First-principles data

Calculations on Ti₅Ir₄Cu (space group P4/mmm) with DFT (r2SCAN) yield an average net Bader charge per Ti atom of 1.50 e, an average net Bader charge per Ir atom of -1.61 e and an average net Bader charge per Cu atom of -1.07 e.

With DFT (r2SCAN), we obtain for Sr₂AgAu (space group Pmc2₁) a D(E_F) of 0.50 per eV per atom.

Calculations on C9H13NO3 (space group P21) with r2SCAN+rVV10 yield an occupation n_2p per C atom of 2.8, a normalized first moment of the occupied C 2p projected density of states about the VBM of -5.60 eV, an occupation n_1s per H atom of 0.6, a normalized first moment of the occupied H 1s projected density of states about the VBM of -6.53 eV, an occupation n_2p per O atom of 4.7 and a normalized first moment of the occupied O 2p projected density of states about the VBM of -4.60 eV.

With DFT (r2SCAN), we obtain for Ba2NiCuP2 (space group P-6m2) a Bader volume averaged over Ba sites of 25.8 Å3, a Bader volume averaged over Ni sites of 17.0 Å3, a Bader volume averaged over Cu sites of 16.7 Å3 and a Bader volume averaged over P sites of 25.4 Å3.

Calculations on Sc₆Ni₂Si (space group Immm) with DFT (r2SCAN) yield a D(E_F) of 0.68 per eV per atom.

With DFT (r2SCAN), we obtain for Pd₆AuZn₅ (space group Immm) a reflectance at 450 nm of 52 %, a reflectance at 550 nm of 54 %, a reflectance at 633 nm of 62 % and a reflectance at 650 nm of 62 %.

Calculations on Ba₂MnTe₂F₂ (space group P4̄m2) with r2SCAN+rVV10 yield a net magnetization of 0.00 Bohr magnetons per atom.

Calculations on Pt₆SnTe₂ (space group I4mm) with DFT (r2SCAN) yield an ε_1 at 633 nm of 2.8 and an Im(ε) at 633 nm of 32.

With r2SCAN+rVV10, we obtain for chromium hexafluoride (space group R3̄) an effective mass of electrons in the (001) plane of 5.8 mₑ and a conduction-band effective mass along c of 12 mₑ.

Calculations on CaTiAs (space group P4/nmm) with DFT (r2SCAN) yield a shear modulus of elasticity of 50.2 GPa, a Young's modulus of 121 GPa, a negative ratio of transverse to axial strain of 0.20, a D_calc of 4.27 g cm⁻³, a bulk modulus −V(∂P/∂V) of 67.0 GPa and a universal anisotropic index of 0.35.

With DFT (r2SCAN), we obtain for BaCuP₂ (space group Cmcm) an average net Bader charge per Ba atom of 1.30 e, an average net Bader charge per Cu atom of 0.21 e and an average net Bader charge per P atom of -0.76 e.

With DFT (r2SCAN), we obtain for TiPdGe (space group P6̄2m) a modulus of the palladium nuclear quadrupole coupling e²Qq/h of 50.9 MHz and a highest NQR transition frequency for Pd of 14.5 MHz.